According to HSE06 on r²SCAN geometries, Zn-on-Ga substitution at the As-core perfect 60° dislocation of gallium arsenide (#216) (Burgers vector 1/2⟨110⟩, line along ⟨110⟩, glide plane (111), core structure: glide set, with a 5/7 ring and a single period, one defect per 16.0 Å of line) (remark: the same calculation in r2SCAN missed its lab check in Si; includes the potential of a charged line, which depends on the cell) has a binding energy to the dislocation (positive if they attract, Fermi level 0.17 eV above the valence band) of 1.15 eV and a binding energy to the dislocation (positive if they attract, Fermi level 1.08 eV above the valence band) of 0.30 eV.
According to HSE06 on r²SCAN geometries, interstitial V at the 30° Shockley partial in Si (Fd-3m) (Burgers vector 1/6⟨112⟩, line along ⟨110⟩, glide plane (111), core structure: glide set, with its core atoms paired along the line, one defect per 15.4 Å of line) (remark: the same calculation in r2SCAN missed its lab check) has a binding energy to the dislocation (positive if they attract, Fermi level 0.16 eV above the valence band) of 0.15 eV and a binding energy to the dislocation (positive if they attract, Fermi level 1.11 eV above the valence band) of 0.25 eV.
According to r2SCAN meta-GGA, substitutional C on the Sb site at the Sb-core 30° Shockley partial in aluminum antimonide (#216) (Burgers vector 1/6⟨112⟩, line along ⟨110⟩, glide plane (111), core structure: glide set, with its core atoms paired along the line, one defect per 17.5 Å of line) (remark: this method missed its lab check in Si; includes the potential of a charged line, which depends on the cell) has a binding energy to the dislocation (positive if they attract, Fermi level 0.14 eV above the valence band) of 0.73 eV and a binding energy to the dislocation (positive if they attract, Fermi level 0.78 eV above the valence band) of 0.73 eV.
According to r2SCAN meta-GGA, Zn_i at the 30° P-core Shockley partial in aluminum phosphide (#216) (Burgers vector 1/6⟨112⟩, line along ⟨110⟩, glide plane (111), core structure: glide set, with its core atoms paired along the line, one defect per 15.5 Å of line) (remark: this method missed its lab check in Si; the clean dislocation would itself be charged) has a binding energy to the dislocation (positive if they attract, Fermi level at mid-gap, charge 0 at the core and +2 in the bulk) of 2.15 eV.
According to r2SCAN meta-GGA, Fe on Si's site at the C core of the basal 30° Shockley partial in SiC (P63mc) (4H polytype, Burgers vector 1/3⟨1-100⟩, line along ⟨11-20⟩, glide plane (0001), core structure: glide set, with its core atoms paired along the line, one defect per 12.3 Å of line) (remark: this method missed its lab check in Si; an electronic state is unsure) has a binding energy to the dislocation (positive if they attract, charge -1) of 0.93 eV and a binding energy to the dislocation (positive if they attract, charge 0) of 1.28 eV.
According to DFT (PBEsol), Nb solute substituting for Pt at the edge dislocation with Burgers vector 1/2⟨110⟩ in platinum (#225) (b = 1/2⟨110⟩, line direction ⟨112⟩, slip plane (111), defect spacing of 9.6 Å along the line) (remark: the same calculation in r2SCAN missed its lab check in other metals) has a binding energy to the dislocation (positive if they attract) of 0.08 eV.
According to r2SCAN meta-GGA, substitutional Ti on the Ga site at a pure-edge threading dislocation (b = a) in gallium nitride (#186) (Burgers vector 1/3⟨11-20⟩, line along [0001], glide plane (1-100), core structure: 8 ring, one defect per 10.4 Å of line) (remark: this method missed its lab check in Si; the clean core has a lower form, which was corrected for; the core shifts or is rebuilt, so it depends on the defects' spacing) has a binding energy to the dislocation (positive if they attract, charge +1) of 0.99 eV.
According to HSE06 on r²SCAN geometries, Ge-site Fe impurity at the 90-degree Shockley partial dislocation in germanium (#227) (Burgers vector 1/6⟨112⟩, line along ⟨110⟩, glide plane (111), core structure: glide set, with the double-period reconstruction, one defect per 16.1 Å of line) (remark: the same calculation in r2SCAN missed its lab check in Si; an electronic state is unsure) has a binding energy to the dislocation (positive if they attract, charge -1) of 0.77 eV.
According to r2SCAN meta-GGA, substitutional O on the As site at the As-core 30° Shockley partial in aluminum arsenide (#216) (Burgers vector 1/6⟨112⟩, line along ⟨110⟩, glide plane (111), core structure: glide set, with its core atoms paired along the line, one defect per 16.1 Å of line) (remark: this method missed its lab check in Si; includes the potential of a charged line, which depends on the cell) has a binding energy to the dislocation (positive if they attract, Fermi level at mid-gap, charge -1 at the core and +1 in the bulk) of 2.27 eV, a binding energy to the dislocation (positive if they attract, charge +1) of 0.66 eV and a binding energy to the dislocation (positive if they attract, charge -1) of 2.89 eV.
According to r2SCAN meta-GGA, interstitial Be at the As core of the 30° Shockley partial in BAs (F-43m) (Burgers vector 1/6⟨112⟩, line along ⟨110⟩, glide plane (111), core structure: glide set, with its core atoms paired along the line, one defect per 13.5 Å of line) (remark: this method missed its lab check in Si) has a binding energy to the dislocation (positive if they attract, Fermi level 0.11 eV above the valence band) of 1.13 eV and a binding energy to the dislocation (positive if they attract, Fermi level 0.7 eV above the valence band) of 2.33 eV.
According to r2SCAN meta-GGA, the P vacancy at the P core of the 60° perfect dislocation in indium phosphide (#216) (Burgers vector 1/2⟨110⟩, line along ⟨110⟩, glide plane (111), core structure: glide set, with a 5/7 ring and a single period, one defect per 16.7 Å of line) (remark: this method missed its lab check in Si) has a binding energy to the dislocation (positive if they attract, charge 0) of 2.09 eV.
According to dielectric-dependent r²SCAN hybrid on r²SCAN geometries, interstitial Cu at the Zn core of the 30° Shockley partial in ZnSe (F-43m) (Burgers vector 1/6⟨112⟩, line along ⟨110⟩, glide plane (111), core structure: glide set, unreconstructed, one defect per 16.0 Å of line) (remark: the same calculation in r2SCAN missed its lab check in Si; only the best place tried, as it's hardly bound or is repelled; includes the potential of a charged line, which depends on the cell) has a binding energy to the dislocation (positive if they attract, charge +1) of -0.06 eV.